GaAlN2 [Pmc21] was studied in HSE, where its calculated smallest direct gap equals 4.328 eV.
Li7Co3Mn2O12 (lithium cobalt manganese oxide) [C2/m, no. 12] was studied in PBE+U, where its net magnetic moment equals 0.25 μB per atom.